Calculated properties

| Formula | Symmetry | System | Theory | Result |
|---|---|---|---|---|
| Ag2GaBS4 | I-4 | - | r2SCAN+rVV10 | reciprocal of the direction-averaged inverse hole effective mass 0.826 m0 |
| Hg₂Cd₃S₂Te₃ | Cm | (010) slab, film thickness 6.6 Å | DFT (PBEsol) | E_vac − E_VBM 5.3 eV |